Simulation summary

Crystal	Symmetry	Case	Method	Remark	Specific surface energy [J/m2]
LaBi3	I4/mmm	(100) surface, 9.4 Å thick film	r2SCAN+SOC	doubtful: it includes the strain energy of another functional's geometry	0.5
Tl2HgBr4	C2/m	(001) surface, 14.8 Å film	GGA-PBEsol	-	0.1
MoRh2	Pnma	(100) surface, 4.7 Å film	BEEF-vdW	doubtful: it includes the strain energy of another functional's geometry	2.5
Sr2Zn6Ga3	P-62m	(10-10) surface, 20.0 Å thick film	BEEF-vdW	doubtful: it includes the strain energy of another functional's geometry	0.7